First-principles data

Crystal  Symmetry  Case  Method  Remark  Result
low-density a-InGaZnO$_{4}$ (ρ = 5.53 g/cm³)  -  O atom (neighbours Zn at 1.93 Å (which has 4 O), Zn at 2.01 Å (4 O), In at 2.17 Å (5 O), In at 2.43 Å (5 O)), quenched, defect-free, sample ID 1, 1 eV broadening applied, energy calibrant: measured ZnO peak  r2SCAN with a full core hole  such values missed their lab check; a learned potential made the glass  onset energy of the oxygen K-edge NEXAFS spectrum at the 0.25 Mb level 531.56 eV; O K-edge absorption centroid position in the 528–548 eV window 538.13 eV; energy position of peak 1 of 2 in the O K-edge X-ray absorption near-edge structure 532.7 eV; hν at the 2nd of 2 O K-edge absorption maxima 534.3 eV
Ru  P6$_{3}$/mmc  close-packed steps (A and B in turn) on the (0001) surface, unreconstructed monatomic steps, vicinal (01$\bar{1}$9) surface, terrace width 10.5 Å, averaged over the two alternating steps  r2SCAN+rVV10 on rescaled PBEsol geometries  this method missed its lab check  step formation energy E$_{step}$ per unit cell along the step 618 meV; step energy per unit length 228.9 meV/Å
Al(CH$_{3}$)(ads) → Al(ads) + CH$_{3}$(ads) on Rh(211)  -  -  optB88-vdW//rev-vdW-DF2  this method puts whole depositions too far uphill  ΔE$_{rxn}$ (species adsorbed separately) -0.02 eV
SiCl4 adsorbed on bare α-Al2O3(0001)  -  coverage 0.73 per nm², intact  RPBE-D3//r2SCAN+rVV10  not checked against measurements; at best metastable, as a reacted form is lower in r2SCAN+rVV10  adsorption energy (negative if bound) -0.64 eV